{"compound": "MgIrNi₂C", "space_group": "P4/mmm", "method": "PBEsol", "density of electronic states g(E) within roughly 0.2 eV on either side of the Fermi level [states/eV per atom]": 0.564, "VRH shear modulus G [GPa]": 88.81, "modulus of elasticity (Hill average) [GPa]": 234.0, "elastic stiffness c11 [GPa]": 331.0, "elastic stiffness c12 [GPa]": 136.6, "elastic stiffness c13 [GPa]": 120.2}
{"compound": "In₃B₄P₄As₃", "space_group": "R3m", "method": "optB86b-vdW", "calculated E_gap [eV]": 0.00}